First-principles data

Ga3Al3P2As4 (P3m1), +1.12% shear strain between [1-100] and [0001] by PET-OMat-S (machine-learned potential) -> total energy per atom referenced to zero strain 0.275 meV/atom, shear component of the stress tensor 0.369 GPa
1T-SnSe2 (P-3m1), +2.4% (0001) biaxial strain, out-of-plane dimension fixed by PBE+D3(BJ) -> total energy per atom referenced to zero strain 10.90 meV/atom, average of the two in-plane principal stresses (tension taken as positive) 2.845 GPa
Co4GaGe3 (R3), +2% (11-20) biaxial strain by CHGNet 0.3.0 (machine-learned potential) -> total energy per atom referenced to zero strain 5.060 meV/atom, average of the two in-plane principal stresses (tension taken as positive) 3.121 GPa
MgZnO2 (R3m), -1% (10-10) biaxial strain by PET-MAD-S 1.6 (machine-learned potential) -> total energy per atom referenced to zero strain 1.499 meV/atom, average of the two in-plane principal stresses (tension taken as positive) -2.008 GPa